Computed values

Ta3Ni5 in Cmmm; PET-OMat-S (machine-learned potential); K_0 204 GPa
Ba2CaO3 in P-3m1; r2SCAN; K_0 84 GPa
CuTe8Ti4 in F-43m; PBEsol; K_0 52 GPa
CdMg5 in Amm2, on the lattice of Mg5In; PET-OMAD-S (machine-learned potential); K_0 34 GPa
Ta8V in I4/mmm, on the lattice of VMo8; PBEsol; K_0 328 GPa
K2In2O2TeS in Pmm2; SevenNet-0 (machine-learned potential); K_0 31 GPa
Al3As3InSb in P3m1; PBEsol; K_0 62 GPa
Co3RuTa2 in R-3m; PET-OMat-S (machine-learned potential); K_0 239 GPa